Computed values

compound; system; functional; remark; shortest Si–P bond length, q = 0 [angstrom]; off-centre displacement of the Si atom at charge 0 [angstrom]
zinc-blende aluminum phosphide; Si_Al; DFT-r2SCAN; this charge state isn't settled; 2.31; 0.07